Computed values

Within HSE06, Os on Ti's site in rutile TiO2 (P42/mnm) (charge +1, spin 3/2, about D2h symmetry, nucleus: Ti with 6 O at 1.89 to 2.01 Å, 3.02 Å from the atom with the most spin, mean of 2 alike) (remark: not checked against measurements) is found to have a CQ(⁴⁷Ti) of -16.8 MHz and an asymmetry of the EFG tensor of 0.18.